When monoclinic KLa2TaO6 [#14] is calculated with PBEsol (remark: doubtful), the harmonic average of the effective mass of holes over crystal directions is 3.247 m₀. When monoclinic ordered Ge0.5Si0.5O2 [#5] (under an applied pressure of 12 GPa) is calculated with PBE (remark: doubtful), the harmonic average of the effective mass of holes over crystal directions is 3.073 m₀. When trigonal ordered ScIn0.5Ga0.5O3 [#164] is calculated with LDA, the harmonic average of the effective mass of holes over crystal directions is 0.701 m₀. When orthorhombic barium fluoride [#62] is calculated with PBE, the harmonic average of the effective mass of holes over crystal directions is 2.272 m₀. We ran PBEsol on HfGe2TiO8 [C2/m] (-2% biaxial strain in the (010) plane) and found that its harmonic average of the effective mass of holes over crystal directions is 1.609 m₀, its strain energy is 11.14 meV atom⁻¹ and its average in-plane normal stress (+ tensile, − compressive) is -8.398 GPa. We ran PBE on tetragonal SrMnF4 [#140] (remark: doubtful) and found that its harmonic average of the effective mass of holes over crystal directions is 4.257 m₀. When rhombohedral AlB2N3 [#155] (under an applied pressure of 2 GPa) is calculated with r²SCAN+rVV10, the harmonic average of the effective mass of holes over crystal directions is 0.855 m₀. We ran PBE on Lu2YN3 [Immm] (remark: doubtful: the gap is so narrow that the bands may be inverted) and found that its harmonic average of the effective mass of holes over crystal directions is 0.354 m₀. We ran r2SCAN on monoclinic ordered Al0.5In0.5N [#8] (biaxially strained by +1.5% in the (001) plane, cell otherwise fixed) and found that its harmonic average of the effective mass of holes over crystal directions is 0.432 m₀. We ran PBE on Ti2N2O [Cmc21] (remark: doubtful) and found that its harmonic average of the effective mass of holes over crystal directions is 1.806 m₀. When InPS4 [I-4] (+3% uniaxial strain along [100]) is calculated with RPBE, the harmonic average of the effective mass of holes over crystal directions is 1.038 m₀. We ran PBEsol on GaAl3N4 [Cm] (-0.75% biaxial strain in the (001) plane) and found that its harmonic average of the effective mass of holes over crystal directions is 0.666 m₀, its strain energy is 1.519 meV atom⁻¹ and its average in-plane normal stress (+ tensile, − compressive) is -2.940 GPa. When monoclinic ordered CdScIn0.5Ga0.5O4 [#12] (biaxially strained by -3% in the (010) plane, cell otherwise fixed) is calculated with PBE, the harmonic average of the effective mass of holes over crystal directions is 1.461 m₀, the strain energy is 25.85 meV atom⁻¹ and the average in-plane normal stress (+ tensile, − compressive) is -10.60 GPa. When trigonal ScGe2SbTe5 [#156] is calculated with GLLB-SC, the harmonic average of the effective mass of holes over crystal directions is 0.126 m₀. We ran LDA on tetragonal zirconium oxysulfide [#129] ((110) in-plane biaxial strain of -3.6%) and found that its harmonic average of the effective mass of holes over crystal directions is 0.494 m₀. We ran PBEsol on orthorhombic ordered Sc0.75In0.25N [#65] (biaxially strained by +2.4% in the (001) plane, cell otherwise fixed) and found that its harmonic average of the effective mass of holes over crystal directions is 0.359 m₀, its strain energy is 19.52 meV atom⁻¹ and its average in-plane normal stress (+ tensile, − compressive) is 10.76 GPa.